Calculations on Nᵢ diffusion in zinc-blende InP (F4̄3m, #216) (path: the lowest for long-range travel, charge +1) with PBEsol (remark: a change of spin could lower the barrier; a rival form or path lies close; the same calculation in r2SCAN missed its lab check) yield an activation volume for migration (positive when the barrier increases with pressure) of -2.0 Å^3, a rate of change of the diffusion barrier with equibiaxial tensile strain in the (001) plane, lowest value over orientations of -49 meV/%, a dE_m/dε for in-plane biaxial strain, (001) plane (ε > 0 in tension, max. over orientations) of 119 meV/%, a minimum strain derivative of the migration barrier over orientations, uniaxial stress along [110] (tensile strain positive) of -24 meV/% and a highest change in migration barrier per unit tensile strain over all orientations, uniaxial stress along [110] of 68 meV/%. With PBEsol, we obtain for K migration by the interstitial mechanism in BN (F-43m) (path: the lowest for long-range travel, charge +1) (remark: a rival form or path lies close; not checked against measurements) an activation volume for migration (positive when the barrier increases with pressure) of 2.1 Å^3, a rate of change of the diffusion barrier with equibiaxial tensile strain in the (001) plane, lowest value over orientations of -108 meV/%, a dE_m/dε for in-plane biaxial strain, (001) plane (ε > 0 in tension, max. over orientations) of -18 meV/%, a minimum strain derivative of the migration barrier over orientations, uniaxial stress along [110] (tensile strain positive) of -254 meV/% and a highest change in migration barrier per unit tensile strain over all orientations, uniaxial stress along [110] of 163 meV/%. With PBEsol, we obtain for diffusion of Ni-site Ge via Ni vacancies in Ni (Fm3̄m, #225) (path: the lowest for long-range travel) (remark: the same calculation in RPBE missed its lab check) an activation volume for migration (positive when the barrier increases with pressure) of 1.7 Å^3, a rate of change of the diffusion barrier with equibiaxial tensile strain in the (111) plane, lowest value over orientations of -40 meV/%, a dE_m/dε for in-plane biaxial strain, (111) plane (ε > 0 in tension, max. over orientations) of -19 meV/%, a minimum strain derivative of the migration barrier over orientations, uniaxial stress along [100] (tensile strain positive) of -82 meV/% and a highest change in migration barrier per unit tensile strain over all orientations, uniaxial stress along [100] of 31 meV/%.